DFT results

1. ZrPbO4 (I-4m2): revTPSS (remark: doubtful: it includes the strain energy of another functional's geometry) mixing energy relative to PbO2 and ZrO2 in the I41/amd structure 26.39 meV atom⁻¹